Calculated properties

Task: estimate the optB88-vdW result for a neutral interstitial carbon atom (C_i) in Ba-Ca-Mg-Zn compound BaCaMgZn (F-43m, #216) (32-atom simulation cell, with respect to the elemental phases) (remark: doubtful: it includes the strain energy of another functional's geometry).
Answer: ΔEf 1.48 eV

Q: What does r2SCAN meta-GGA give for a neutral interstitial oxygen atom (O_i) in Zr-Ru-Sn compound ZrRu2Sn (P4/mmm, #123) (32-atom simulation cell, with respect to the elemental phases)?
A: The ΔEf is -0.85 eV.

Q: What does r2SCAN+D3(BJ)-ATM give for a neutral tungsten monovacancy (V_W) (site 2 of 3) in tantalum tungsten molybdenum nitride TaW3Mo3N7 (Cm, #8) (42-atom simulation cell, with respect to the elemental phases)?
A: The ΔEf is -1.71 eV.

Q: What does DFT (PBEsol) give for a neutral silicon monovacancy (V_Si) in Sr5Si2Bi (I4/mcm, #140) (32-atom simulation cell, with respect to the elemental phases) (remark: doubtful: it relaxed to a cell whose proportions differ from the given one's by over 8%)?
A: The ΔEf is 2.05 eV.

Task: estimate the HSE06 hybrid DFT result for a neutral arsenic monovacancy (V_As) (site 3 of 5) in Ga5AlPAs5 (Cm, #8) (36-atom simulation cell, with respect to the elemental phases) (remark: doubtful: it includes the strain energy of another functional's geometry).
Answer: ΔEf 3.97 eV

Q: What does DFT-LDA give for a neutral interstitial hydrogen atom (H_i) in MgZrGe2O7 (C2, #5) (33-atom simulation cell, with respect to the elemental phases) (remark: doubtful: it includes the strain energy of another functional's geometry)?
A: The ΔEf is 2.28 eV.

Task: estimate the r2SCAN meta-GGA result for a neutral sulfur monovacancy (V_S) (site 1 of 2) in HgZn4S2Te3 (R3m, #160) (40-atom simulation cell, with respect to the elemental phases).
Answer: ΔEf 3.88 eV

Task: estimate the HSE06 hybrid DFT result for a neutral zinc monovacancy (V_Zn) (site 3 of 3) in Ca-Au-Zn-Al compound Ca2Au3Zn4Al (P-4m2, #115) (30-atom simulation cell, with respect to the elemental phases) (remark: doubtful: it includes the strain energy of another functional's geometry).
Answer: ΔEf 0.59 eV